We ran r2SCAN+rVV10 on chalcopyrite BeSiAs2 and found that its LTC in the direction of easiest heat flow at 300 K from the phonon Boltzmann equation at the r2SCAN level is 128.71 W/(m·K). We ran r2SCAN on Na6Hf2O7 in #15 (temperature: 300) and found that its LTC in the direction of easiest heat flow at 300 K from the phonon Boltzmann equation at the r2SCAN level is 3.51 W/(m·K), its lattice contribution to the thermal conductivity at 300 K (directional average, single isotope per element, r2SCAN + BTE) is 3.15 W/(m·K), its four-phonon scattering rate of heat-carrying phonons normalized to their total rate at 300 K (Boltzmann equation, r2SCAN functional) is 8.9 %, its phonon MFP at 50% of cumulative κL at 300 K from the Boltzmann transport equation with r2SCAN is 25.8 nm, its κph,a (300 K, r2SCAN BTE) is 3.29 W/(m·K) and its phonon thermal conductivity along b at 300 K from r²SCAN Boltzmann transport calculations is 3.19 W/(m·K).